We ran DFT (PBEsol) on tetragonal Al$_2$Ti$_5$W (space group P$\bar{4}$m2) and found that its density of states within about 0.2 eV of the Fermi energy is 1.516 states/eV per atom and its largest atomic spin magnetic moment is 0.000 μ_B.

When hexagonal PdUZn (space group P$\bar{6}$2m) is calculated with r2SCAN meta-GGA (remark: not the ground state), the density of states within about 0.2 eV of the Fermi energy is 1.059 states/eV per atom, the spin polarization ratio near the Fermi energy is 32.29 % and the largest atomic spin magnetic moment is 2.397 μ_B.